Simulation summary

compound, space group, functional, atomic volume [Å³ per atom]
CsMgAuSe2, Cmme, MACE-MPA-0 (machine-learned potential), 32.0